Calculated properties

Compound	Symmetry	System	Theory	net magnetic moment μ [μB per atom]
CaCoF₄	I4₁/a	-	PBEsol+U	0.50
Co₂Ni₃Cu	P4/mmm	-	DFT-PBEsol	0.82
CaVAs₂O₈(100)	C2/m	12.0 Å thick film	DFT-r2SCAN	0.03
Pd₂NiAu(101̄0)	R3̄m	4.8 Å thick film	DFT-HSE06	0.45